Crystal & System & Theory & Remark & Result \\
\hline
amorphous Ga2O3 & O atom (bonded to 3 Ga; to 4 Ga without the defect; 1.97 Å from the defect) at an O vacancy (charge 0; the missing O was bonded to 3 Ga; nearest metals Ga at 2.1 Å, Ga at 2.1 Å, Ga at 2.3 Å, Ga at 3.0 Å and Ga at 3.2 Å) & HSE06 on r²SCAN geometries & such values missed their lab check; a learned potential made the glass & quadrupole coupling C_Q of ¹⁷O 5.06 MHz \\
amorphous Ga-Zn oxide (Ga:Zn = 1:2) & O atom (bonded to 1 Ga and 2 Zn; 2.78 Å from the defect) at an O vacancy (charge 0; the missing O was bonded to 1 Ga and 3 Zn; nearest metals Zn at 1.4 Å, Ga at 1.7 Å, Zn at 1.9 Å, Zn at 2.4 Å and Zn at 3.4 Å) & r²SCAN & such values missed their lab check; a learned potential made the glass & quadrupole coupling C_Q of ¹⁷O 4.76 MHz; field-gradient asymmetry η 0.77 \\
a-InGaO (In:Ga = 1:5) & O atom (bonded to 1 In and 2 Ga at 1.84 to 2.21 Å), defect-free, melt-quenched sample 6 & LAK on r²SCAN geometries & such values missed their lab check; a learned potential made the glass & quadrupole coupling C_Q of ¹⁷O 5.98 MHz \\
a-InGaO (In:Ga = 1:2) & O atom (bonded to 1 In and 2 Ga; 2.58 Å from the defect) at interstitial H (charge -1; as a hydroxyl; nearest metals In at 2.5 Å, In at 2.5 Å, Ga at 2.5 Å, Ga at 2.6 Å and In at 2.6 Å) & HSE06 on r²SCAN geometries & such values missed their lab check; a learned potential made the glass; metals trap two of the electrons, and in HSE06 such forms are almost never as stable as charge +1 & quadrupole coupling C_Q of ¹⁷O 5.33 MHz \\
a-GaZnO (Ga:Zn = 5:1) & O atom (bonded to 2 Ga and 1 Zn; 3.82 Å from the defect) at interstitial H (charge +1; as a hydroxyl; nearest metals Ga at 2.5 Å, Ga at 2.5 Å, Ga at 2.8 Å, Zn at 3.1 Å and Zn at 3.3 Å) & r²SCAN & such values missed their lab check; a learned potential made the glass & quadrupole coupling C_Q of ¹⁷O 3.67 MHz; field-gradient asymmetry η 0.65 \\
a-InGaO (In:Ga = 2:1) & O atom (bonded to 3 In and 1 Ga at 1.97 to 2.41 Å), defect-free, melt-quenched sample 8 & LAK on r²SCAN geometries & such values missed their lab check; a learned potential made the glass & quadrupole coupling C_Q of ¹⁷O -2.72 MHz \\
a-InZnO (In:Zn = 1:2) & O atom (bonded to 4 Zn; 2.65 Å from the defect) at an O vacancy (charge +2; the missing O was bonded to 2 In and 2 Zn; nearest metals In at 2.4 Å, In at 2.4 Å, Zn at 2.5 Å, Zn at 2.5 Å and Zn at 2.8 Å) & HSE06 on r²SCAN geometries & such values missed their lab check; a learned potential made the glass; includes a lasting rearrangement of the glass & quadrupole coupling C_Q of ¹⁷O -1.41 MHz \\
amorphous In2O3 & O atom (bonded to 3 In; 2.69 Å from the defect) at an O vacancy holding one H (charge +1; as H on metal; the missing O was bonded to 4 In; nearest metals In at 2.3 Å, In at 2.4 Å, In at 2.5 Å, In at 2.5 Å and In at 3.0 Å) & r²SCAN & such values missed their lab check; a learned potential made the glass & quadrupole coupling C_Q of ¹⁷O 4.94 MHz; field-gradient asymmetry η 0.70 \\
amorphous In-Ga oxide (In:Ga = 3:1) & O atom (bonded to 3 In at 2.03 to 2.08 Å), defect-free, quenched sample 8 & r²SCAN with semicore states & such values missed their lab check; a learned potential made the glass & quadrupole coupling C_Q of ¹⁷O 6.37 MHz \\
a-InGaZnO (In:Ga:Zn = 3:2:1) & O atom (bonded to 2 In and 1 Ga; 3.27 Å from the defect) at an O vacancy (charge 0; the missing O was bonded to 2 In, 1 Ga and 1 Zn; nearest metals Zn at 1.5 Å, Ga at 1.7 Å, In at 2.2 Å, In at 2.7 Å and In at 3.2 Å) & LAK on r²SCAN geometries & such values missed their lab check; a learned potential made the glass & quadrupole coupling C_Q of ¹⁷O 3.71 MHz \\
a-InGaZnO (In:Ga:Zn = 2:1:3) & O atom (bonded to 3 In at 2.03 to 2.08 Å), defect-free, melt-quenched sample 4 & LAK on r²SCAN geometries & such values missed their lab check; a learned potential made the glass & quadrupole coupling C_Q of ¹⁷O 4.24 MHz \\
amorphous Ga-Zn oxide (Ga:Zn = 1:5) & O atom (bonded to 4 Zn; 3.46 Å from the defect) at an O vacancy (charge +2; the missing O was bonded to 4 Zn; nearest metals Zn at 2.1 Å, Zn at 2.6 Å, Zn at 2.7 Å, Zn at 2.8 Å and Zn at 3.4 Å) & r²SCAN & such values missed their lab check; a learned potential made the glass & quadrupole coupling C_Q of ¹⁷O -2.05 MHz; field-gradient asymmetry η 0.17 \\
amorphous Ga-Zn oxide (Ga:Zn = 2:1) & O atom (bonded to 1 Ga and 2 Zn; 2.99 Å from the defect) at interstitial H (charge +1; as a hydroxyl; nearest metals Ga at 2.3 Å, Zn at 2.4 Å, Ga at 2.5 Å, Ga at 2.5 Å and Zn at 2.6 Å) & r²SCAN & such values missed their lab check; a learned potential made the glass & quadrupole coupling C_Q of ¹⁷O 2.91 MHz; field-gradient asymmetry η 0.52 \\
amorphous In-Ga oxide (In:Ga = 1:1) & O atom (bonded to 1 In and 2 Ga; 2.86 Å from the defect) at interstitial H (charge +1; as a hydroxyl; nearest metals Ga at 2.5 Å, In at 2.6 Å, In at 2.9 Å, Ga at 3.1 Å and Ga at 3.2 Å) & LAK on r²SCAN geometries & such values missed their lab check; a learned potential made the glass & quadrupole coupling C_Q of ¹⁷O 3.31 MHz \\
a-InGaZnO (In:Ga:Zn = 1:3:6) & O atom (bonded to 1 In and 3 Zn at 1.95 to 2.09 Å), defect-free, melt-quenched sample 6 & LAK on r²SCAN geometries & such values missed their lab check; a learned potential made the glass & quadrupole coupling C_Q of ¹⁷O -2.70 MHz \\
amorphous In-Ga-Zn oxide (In:Ga:Zn = 1:3:2) & O atom (bonded to 2 Ga and 1 Zn at 1.81 to 1.93 Å), defect-free, quenched sample 6 & LAK on r²SCAN geometries & such values missed their lab check; a learned potential made the glass & quadrupole coupling C_Q of ¹⁷O 4.61 MHz \\